First-principles data

| crystal | case | method | remark | result |
|---|---|---|---|---|
| zinc-blende boron nitride | Co atom occupying a B lattice site | HSE06 | - | nearest-neighbour Co–N distance, charge state -1 1.80 Å; magnitude of the Co displacement from its lattice site for defect charge -1 0.00 Å |
| gaseous AlMe2(NHtBu) | name: (tert-butylamido)dimethylaluminium | binary-encounter-Bethe (BEB) theory on Hartree-Fock orbitals with an ωB97M-V threshold | not checked against measurements | rate coefficient for ionization by electron impact (Maxwell–Boltzmann distribution, k_BT_e = 2 eV) 5e-16 m³/s; rate coefficient for ionization by electron impact (Maxwell–Boltzmann distribution, k_BT_e = 3 eV) 4e-15 m³/s; rate coefficient for ionization by electron impact (Maxwell–Boltzmann distribution, k_BT_e = 5 eV) 2.7e-14 m³/s; rate coefficient for ionization by electron impact (Maxwell–Boltzmann distribution, k_BT_e = 10 eV) 1.5e-13 m³/s |
| Y-Ta co-doped m-ZrO2 (P21/c), 12.5 cat% Y and 12.5 cat% Ta | fully relaxed, single Zr24Y4Ta4O64 SQS | HSE06 on r2SCAN+rVV10 geometries | not checked against measurements | E_HOMO − E_HOMO(polar Pca2_1 phase), anion-aligned -0.03 eV; CBM relative to the polar Pca21 phase's CBM, anion-aligned -0.24 eV |
| the reaction TiCl3* → TiCl2* + Cl* on Si-terminated C54-TiSi2(111) precovered with 13.2 Si per nm² | 1.36 nm² cell | r2SCAN+rVV10//rev-vdW-DF2 | this method puts whole depositions too far uphill; the surface itself rearranges; an adsorbed state may be short-lived; the search may have missed a lower arrangement of the layer | reaction energy for separately adsorbed reactants and products -0.41 eV |
| silicon | In on a lattice site paired with Zn on a lattice site, charge 0, spin 1/2, about Cs symmetry, nucleus: Si with 1 Zn at 2.32 Å and 3 Si at 2.33 to 2.36 Å, 4.07 Å from the atom with the most spin | HSE06 | the cell is far too small for this state; rough, as it's sensitive to the k-mesh; the isotropic part lacks core polarization | ²⁹Si Fermi contact term 12.2 MHz; anisotropic ²⁹Si hyperfine constant b (A∥ = a + 2b) -1.28 MHz |
| RP Ca2TiO4 | stress-free, space group Pbca, the ideal Ruddlesden-Popper cell's axes a ≤ b | PBEsol | the same calculation in r2SCAN+rVV10 missed its lab check | wavenumber of the soft transverse optical phonon polarised along a 114 1/cm; frequency of the soft mode polarized along b 114 1/cm; soft-mode frequency along the c axis 261 1/cm; Δε_soft/ε_ion along a 0.35; soft-mode share of the b-axis lattice permittivity 0.35; relative weight of the soft mode in the phonon part of the permittivity (E ∥ c) 0.14 |
| zinc blende AlN with Zn on 6.25% of the cation sites and Mo on 2.08% of the cation sites | stress-free, one quasi-random Al44Zn3MoN48 cell | r2SCAN+rVV10 | not checked against measurements | a-axis length 4.387 Å |
| OH⁻ formation from gaseous Ca(OH)2 by electron-induced ion-pair dissociation, leaving Ca(OH)⁺ | - | PBE0-D3(BJ)//ωB97X-D3(BJ) | not checked against measurements | 0 K thermochemical limit for the reaction 8.33 eV |
| molybdenum disilicide | ledge along [1-11] on the (110)-oriented surface, C11b structure, unreconstructed, one layer high, from the vicinal (3 2 -1) surface with terraces 9.8 Å wide, third lowest-energy edge termination in PBEsol at midway chemical potentials, whose least coordinated atom is Mo with 5 neighbours, with 1 fewer Si atom per period than the crystal and its terraces would have | PBEsol | such dipoles came out smaller than the few measured ones | step-edge dipole p_step per unit cell along the step (positive if the work function drops) 0.423 D |
| NO(ads) on (Co,Si)-terminated CoSi(100) (Si precoverage = 15.4 atoms/nm²) | surface cell area 1.17 nm² | r2SCAN+rVV10//rev-vdW-DF2 | the same calculation in rev-vdW-DF2 missed its lab check on clean surfaces; the surface itself rearranges; the slab's lower magnetic state isn't used | ΔE_ads (negative for stable adsorption) -3.03 eV; shift in adsorption energy vs. the clean surface (positive if weaker) -0.49 eV |
| non-crystalline Ga-Zn oxide of metal composition Ga:Zn = 1:5 | Ga atom (bonded to 4 O; 3.59 Å from the defect) at an O vacancy holding one H (charge -1; as H on metal; the missing O was bonded to 1 Ga and 3 Zn; nearest metals Zn at 1.4 Å, Zn at 1.9 Å, Zn at 2.0 Å, Ga at 2.3 Å and Zn at 3.3 Å) | LAK on r2SCAN geometries | such values missed their lab check; a learned potential made the glass; it may ionize in a larger cell; metals trap two of the electrons, and in HSE06 such forms are almost never as stable as charge +1 | NQCC C_Q for Ga-71 5.8 MHz |
| AlMe2Cl adsorbed on GaN(0001), with three Cl for every four top Ga atoms | molecular adsorption, coverage 0.95 nm⁻² | HSE06-D3//r2SCAN+rVV10 | not checked against measurements; the slab has an unscreened polarization field; counts from the monomer, though the vapour can be largely dimers; at best metastable, as a reacted form is lower in r2SCAN+rVV10; a bond of the surface opens | binding energy to the surface (negative if bound) -0.89 eV |
| bare Ru(0001) | reaction HfCp(NMe2)3 → Hf(C5H5)(NMe2)2* + NMe2* (HfCp(NMe2)3 = (cyclopentadienyl)tris(dimethylamido)hafnium) at a full inhibitor layer of ethanol (bound by EtOH → C2H5O* + ½ H2; 5.7 per nm²), less one molecule per cell,, 1.57 nm² cell, gas at 10 Pa | transition-state theory on optB88-vdW//r2SCAN+rVV10 | not checked against measurements; a product has no bond to the surface, and might desorb; an unconfirmed saddle; the inhibitors move aside, over an unknown barrier; with estimated vibrations | log10 of the net turnover frequency in s⁻¹ at 150 °C, neglecting competing reactions -13.5; log10 of the net turnover frequency in s⁻¹ at 250 °C, neglecting competing reactions -12.2; log10 of the net turnover frequency in s⁻¹ at 350 °C, neglecting competing reactions -11.4 |
| first transition state encountered when HF and H3O⁺ jointly cleave the Si-N bond of Si(NH2)3-N(CH3)SiH3 (a cluster representing SiCN) in aqueous solution | 3 further explicit waters, etchant at 1 mol/L, its parts already together, associative path; at this point: Si-F forms | ωB97M-V/SMD//B3LYP-D4 | - | Si-N Wiberg bond order (bond to the leaving group) 0.79; intrinsic atomic orbital partial charge on the central silicon atom 1.76 e; q_IAO(leaving N) -1.03 e; Si-F Wiberg bond order (forming bond) 0.16 |
| gas-phase electron-impact dissociative ionization AcOH + e⁻ → H⁺ + CH2C(O)OH + 2e⁻ | parent molecule: acetic acid | PBE0-D3(BJ)//ωB97X-D3(BJ) | - | 0 K thermochemical limit for the reaction 17.68 eV |
| bare a-InGaZnO4 surface | C atom (in a molecule with no bond to the surface; bonded to H and 3 F) of intact adsorbed CHF3, θ = 0.86 nm⁻² | r2SCAN on r2SCAN+rVV10 geometries | one small patch, and a learned potential made the glass | atoms-in-molecules (AIM) charge on C in the ground state 1.72 e |
| the reaction CH3C(CH3)CH3* → CH3CCH3* + CH3* on N/Ti-terminated TiN(100) | - | rev-vdW-DF2 | - | d(C–C) at the saddle point for the bond being cleaved 2.43 Å; TS imaginary mode frequency with a frozen slab (absolute value) 425 1/cm; net charge on the adsorbate at the saddle point (Bader partitioning) -0.69 e; ZPVE correction to the forward barrier height -0.13 eV |
| substitutional N at the O site in a-InGaZnO with In:Ga:Zn = 5:1:3 | O site with Ga, Zn and In neighbors at 1.79, 1.88 and 2.10 Å in the pristine host, Fermi level at the CBM, relative to ½N2 and ½O2 | HISS | a learned potential made the glass; not checked against measurements, and a related check on crystals missed; one site in one model | formation energy in charge state +1 5.25 eV; formation energy in charge state -1 4.77 eV |
| a-InGaZnO (In:Ga:Zn = 1:4:1) | H atom (of a hydroxyl; nearest O at 0.989 and 1.71 Å; its O has Ga at 2.01 Å (which has 5 O), Ga at 2.12 Å (6 O), In at 2.26 Å (5 O)) at interstitial H (charge +1; as a hydroxyl; nearest metals Ga at 2.4 Å, Ga at 2.5 Å, Ga at 2.6 Å, Ga at 2.6 Å and In at 2.7 Å) | HSE06 on r2SCAN geometries | such values missed their lab check, which had only other elements; a learned potential made the glass | ²H quadrupolar coupling constant (C_Q) 0.220 MHz; EFG asymmetry parameter η 0.06 |
| dissociation of MoO(NH2)Cl3* into MoOCl3* and NH2* on Mo/N-terminated β-Mo2N(001) | - | harmonic transition-state theory on r2SCAN+rVV10//rev-vdW-DF2 | the same calculation in rev-vdW-DF2 missed its lab check on barriers | log10(kf/s⁻¹) at 200 °C 3.8; log10(kf/s⁻¹) at 300 °C 5.4; log10(kf/s⁻¹) at 400 °C 6.6; 300 °C reverse rate constant per site at unit coverages, log10(k/s⁻¹) 3.7 |
| the gas-phase reaction MgCl(OSiMe3) → MgCl + OSiMe3 | - | r2SCAN-D4//PBE0-D3(BJ) | not checked against measurements | bond dissociation enthalpy at 298 K 451.7 kJ mol⁻¹ |
| Al,Gd-codoped polar orthorhombic (Pca2_1) Hf0.5Zr0.5O2 with Al on 6.25% and Gd on 6.25% of the cation sites and compensating vacancies on 3.12% of the O sites | fully relaxed, single Hf14Zr14Al2Gd2O62 SQS | r2SCAN | not checked against measurements; uncertain, as one strain is very soft | bulk modulus (Voigt–Reuss–Hill average) 199 GPa; G_VRH 77 GPa |
| monoclinic hafnium dioxide | C interstitial, most stable configuration on the diffusion path | PBEsol | a rival form or path lies close; not checked against measurements | relaxation volume of the defect with charge +4, electron chemical potential at the VBM 14.4 Å3; relaxation volume at charge +4, Fermi level at the bottom of the conduction band 20.4 Å3 |
| gas-phase reaction CH3Br → CH3 + Br | - | a collision-limit estimate on PBE0-D3(BJ) with Lindemann falloff | not checked against measurements | upper-limit log10 k (k in s⁻¹) at 300 °C with 100 Pa of N2 as bath gas -13.9 |